At the ωB97M-V/SMD//B3LYP-D4 level, the aqueous oxidation of the Ge-Ge bond of GeH2(GeH3)-GeH3 (a cluster model of germanium) by H2O2 (3 further explicit waters, etchant at 1 mol/L, one-step oxidation) (remark: this method missed its lab check; probably too high, as this functional overestimates saddles with a long O-O bond) shows an electronic energy of the transition state relative to the separated reactants (2 Ge-O bonds form, Ge-Ge breaks, O-O breaks and 4 H transfers) of 132.1 kJ/mol.
At the ωB97M-V/SMD//B3LYP-D4 level, the aqueous oxidation of the Ge-Ge bond of Ge(GeH3)3-GeH3 (a cluster model of germanium) by peracetic acid (3 further explicit waters, etchant at 1 mol/L, one-step oxidation) (remark: this method missed its lab check; probably too high, as this functional overestimates saddles with a long O-O bond) shows an electronic energy of the transition state relative to the separated reactants (2 Ge-O bonds form, Ge-Ge breaks and O-O breaks) of 98.6 kJ/mol.
At the ωB97M-V/SMD//B3LYP-D4 level, Ge–H bond oxidation in GeH(GeH3)2-H (Ge cluster model) by aqueous HO2⁻ (oxidation in a single elementary step, 1 molar etchant, 2 more waters included explicitly) (remark: this method missed its lab check; probably too high, as this functional overestimates saddles with a long O-O bond) shows an electronic energy of the transition state relative to the separated reactants (Ge-O forms, H-O forms, Ge-H breaks and O-O breaks) of 92.4 kJ/mol.
At the ωB97M-V/SMD//B3LYP-D4 level, the aqueous oxidation of the Ge-H bond of Ge(GeH3)3-H (a cluster model of germanium) by H2O2 (3 further explicit waters, etchant at 1 mol/L, one-step oxidation) (remark: this method missed its lab check; probably too high, as this functional overestimates saddles with a long O-O bond) shows an electronic energy of the transition state relative to the separated reactants (Ge-O forms, H-O forms, Ge-H breaks, O-O breaks and 4 H transfers) of 109.5 kJ/mol.